Computed values

formula	system	functional	remark	mean ΔE_rxn from zero up to this coverage [eV]
dimerized Ge(100)-(2×1) surface with one H per dimer atom, after 3.1 O/nm² are adsorbed	reaction H2O(g) → O(surface) + H2(g), in-plane supercell area: 1.28 nm2	rev-vdW-DF2//r2SCAN+rVV10	r2SCAN+rVV10 missed its lab check on metals; a rebuilt layer, which a real surface needn't reach	-0.18
F adsorbed on clean Au(111), coverage 13.7 nm⁻²	reaction F(g) → F(surface), in-plane supercell area: 0.87 nm2	rev-vdW-DF2//r2SCAN+rVV10	r2SCAN+rVV10 missed its lab check; a rebuilt layer, which a real surface needn't reach	-2.75
originally adsorbate-free Si(111) in the (2×2) adatom/rest-atom reconstruction, with 1.3 F nm⁻² added by adsorption	reaction HF(g) → F(surface) + 1/2 H2(g), in-plane supercell area: 1.53 nm2	r2SCAN+rVV10	this method missed its lab check on metals	-1.99